Simulation summary

r2SCAN-D4//PBE0-D3(BJ) predicts that the gas-phase reaction GeCl3(NiPr2) → GeCl3(NHiPr) + propene (remark: not checked against measurements) has a reaction enthalpy at 298 K of 62.7 kJ/mol. CCSD(T)//PBE0-D3(BJ) gives the gas-phase reaction B(NEt2)3 + H2S → B(NEt2)2(SH) + HNEt2 (remark: not checked against measurements) a reaction enthalpy at 298 K of 20.6 kJ/mol. ωB97M(2)//PBE0-D3(BJ) gives the gas-phase reaction GeMe3(NiPr2) → GeMe3(NHiPr) + propene (remark: not checked against measurements) a reaction enthalpy at 298 K of 60.2 kJ/mol. ωB97M-V//PBE0-D3(BJ) predicts that the gas-phase reaction As(NEt2)3 + NH3 → As(NH2)(NEt2)2 + HNEt2 (remark: not checked against measurements) has a reaction enthalpy at 298 K of 5.9 kJ/mol, a Gibbs energy of reaction at 298 K and 1 bar of -8 kJ/mol, a Gibbs energy of reaction at 500 K and 1 bar of -18 kJ/mol and a Gibbs energy of reaction at 700 K and 1 bar of -28 kJ/mol.